Compound  Space group  Method  Atomic volume [A^3/atom]
Mn₃Ga₂Al  Cmmm  r2SCAN meta-GGA  14.0
Pb2AlSnS5  Cmc21  r2SCAN meta-GGA  23.6
Ba2Ti2F11  P3221  r2SCAN+U  14.7
La3UO6Cl3  P63/m  r2SCAN meta-GGA  17.2
Ti₄PdBi₂  I4/mcm  r2SCAN meta-GGA  20.5
Ti₃Fe₄Ge₄  Immm  r2SCAN meta-GGA  14.4
Hf₃Au₄Al₂  C2/m  r2SCAN meta-GGA  17.9
KMgCrF₆  P3̄1c  r2SCAN+U  14.9
Y₂FeGa₆  Fm3̄m  r2SCAN meta-GGA  18.1
Zr2NbSe4  C2/m  r2SCAN meta-GGA  22.3
Ca₃C₃Se  P3m1  r2SCAN meta-GGA  20.7
K₂NaBiSb₂  Ibam  r2SCAN+rVV10  36.6
Sr₄RhSn  C2/c  r2SCAN meta-GGA  36.1
NH4TlBr3  P1  r2SCAN+rVV10  19.8
Ca₂Pd₂Sb  C2/c  r2SCAN meta-GGA  22.5
Sr₂Pd₄CuGe₃  P4̄m2  r2SCAN meta-GGA  19.4
LiSr₃FeO₆  R3̄c  r2SCAN+U  12.9
Na₂SnS₃·7H₂O  P1̄  r2SCAN+rVV10  11.8
C₁₆H₃₂CoN₆O₁₄  P1̄  r2SCAN+rVV10  8.6
Mg₁₄MnCu  P6̄m2  r2SCAN meta-GGA  20.9
RhIr₇  Fm3̄m  r2SCAN meta-GGA  14.2
Sc₄Ir₅In  P4/mmm  r2SCAN meta-GGA  16.6
NiZnGe  P4/nmm  r2SCAN meta-GGA  14.1
KNpO₂(NO₃)₃  C2/c  r2SCAN+U  14.3